Computed values

Crystal	Space group	Theory	Remark	Formation energy referenced to the Pm phases of NbWS2Se2 and NbMoS2Se2 [meV atom⁻¹]
WMoNb2S4Se4	Pm	SCAN	doubtful: it includes the strain energy of another functional's geometry	2.969